Simulation summary

DD-PBE0 predicts that the O-site Cl dopant in a-InGaZnO4 (270 K/ps quench) (O site, original bond lengths Ga–O 1.83 Å, Zn–O 2.02 Å, In–O 2.14 and 2.21 Å) (remark: a learned potential made the glass; not checked against measurements; one site in one model; includes a lasting rearrangement of the glass) has a (+/-) defect level below the bottom of the conduction band of 0.03 eV.